Computed values

PBEsol predicts that rhombohedral ordered Sn0.2Ge0.8S0.8Te0.2 (#160) has a heat of formation of -0.25 eV/atom.
MVS predicts that a (101) slab of tetragonal Bi2Ti (#140) (4.5 Å thick) has a workfunction of 4.17 eV.
PBEsol gives tetragonal PtNiTa2Si2 (#115) (remark: doubtful: the cell and its end members may not have kept one structure) a formation energy referenced to the F-43m phases of TaPtSi and TaNiSi of -9.766 meV atom⁻¹.
r2SCAN+D3(BJ)-ATM predicts that a (100) slab of monoclinic rubidium metaphosphate (#14) (11.9 Å thick) has an ionization potential (IP) of 6.48 eV.
HSE06 predicts that a (100) slab of tetragonal PdFeP (#129) (9.0 Å thick) has a magnetization M of 0.76 μB/atom.
N12 predicts that monoclinic ordered Hf0.5Zr0.5Ta2MoC3 (#6) (remark: doubtful: it includes the strain energy of another functional's geometry) has a formation energy referenced to the R3m phases of HfTa2MoC3 and ZrTa2MoC3 of 0.801 meV atom⁻¹.
r²SCAN gives MgHg2Zn2Te5 (Imm2) a hole effective mass (harmonic mean over directions) of 0.200 m0.
In the lab, Ga (Cmce) shows a mean surface energy of 0.77 J/m² (293 K). r2SCAN+rVV10 gives a (110) slab of body-centered tetragonal gallium (10.0 Å thick) an E_surf of 0.80 J m⁻².
vdW-DF3-opt2 predicts that monoclinic RhSc2GeSi (#12) has an average DOS within approximately ±0.4 eV of the Fermi level of 0.585 states/eV per atom.
WC predicts that a neutral aluminum antisite on the gold site (Al_Au) in tetragonal AlAu2Y3 (#123) (relative to the pure elements, supercell of 24 atoms) (remark: doubtful: it includes the strain energy of another functional's geometry) has a defect formation energy of 1.01 eV.
r2SCAN+D3(BJ) predicts that a (001) slab of tetragonal Sn3GaSc2 (#141) (15.1 Å thick) has a workfunction of 4.11 eV.
N12 predicts that a rhodium-for-copper substitution (Rh_Cu) in chalcopyrite CuBS2 (on 1 of 8 sublattice sites) (remark: doubtful: it includes the strain energy of another functional's geometry) has a substitution energy E_sub of 1.58 eV.
PET-OMat-S (machine-learned potential) gives a calcium-for-sodium substitution (Ca_Na) (site 1 of 3) in monoclinic ZrNa2Se3 (#12) (on 1 of 12 sublattice sites) a substitution energy E_sub of -1.36 eV.
PBEsol gives the (110) surface of Ta3Nb4Mn (P4/mmm) (4.5 Å film) a workfunction of 4.47 eV.
HSE06 gives a (11-20) slab of rhombohedral Sn2Zn2LaMg2 (#166) (4.7 Å thick) an average DOS within approximately ±0.2 eV of the Fermi level of 0.430 states/eV per atom.
HSE06 predicts that a neutral Zr vacancy (next to 6 Al, 7 Ni and 1 Pd) in Zr2PdNi3Al2 (P3m1) (32-atom cell, from the pure elements) (remark: doubtful: it includes the strain energy of another functional's geometry) has a defect formation energy of 4.65 eV.